Simulation summary

formula & space group & functional & remark & E_form [eV per atom] \\
\hline
La4In5S13 & Pbam & r²SCAN+D4 & - & -1.6 \\
Rb4NaInLi2Te4 & I-42m & PET-OMat-S (machine-learned potential) & - & -0.9 \\
Cu2LuO4 & I4_1/a & N12 & doubtful: it includes the strain energy of another functional's geometry & -1.6 \\
MgZn4SSe4 & I-4m2 & PET-OMat-S (machine-learned potential) & - & -0.8 \\
Au2GaMg2 & Immm & PET-OMat-S (machine-learned potential) & - & -0.4 \\
ordered In0.75Al0.25As0.5Sb0.5 & P-4m2 & DFT-LDA & - & -0.2 \\
BiSb3As4S4 & Cm & optB88-vdW & doubtful: it includes the strain energy of another functional's geometry & -0.2 \\
B2Fe2Mn & P4/mbm & r2SCAN meta-GGA & doubtful & -0.3 \\
ordered ZnSn0.5Ge0.5O3 & R3 & DFT (PBEsol) & - & -1.6 \\
Li2TlCl5 & I4mm & PET-OMAD-S (machine-learned potential) & - & -1.2 \\
Hf2PtS8Ta & P3m1 & vdW-DF-C09 & - & -1.5 \\
Co2Ge3W & P-4m2 & SCAN+rVV10 & - & -0.2 \\